Simulation summary

Formula, Symmetry, System, Functional, Remark, Result
rhombohedral AgPdLaMg, "R3m, rhombohedral", "(11-20) surface plane, 4.6 Å film", GGA-PBEsol, -, DOS near EF (about ±0.2 eV) 0.471 states/eV per atom
trigonal AgCo, "P3m1, trigonal", "(11-20) surface plane, 5.4 Å film", EAM (force field), -, γ_surf 1.3 J/m^2
B11 AuTi, "P4/nmm, tetragonal", "Mg_Ti, 1 in 16", r2SCAN+SOC, doubtful: it includes the strain energy of another functional's geometry, substitution energy E_sub 0.9 eV
Sc2ZrNi4Si4, Immm, "Pb substituting for Si (6-fold site), 1 in 16", DFT-LDA, doubtful: it includes the strain energy of another functional's geometry, substitution energy E_sub 2.6 eV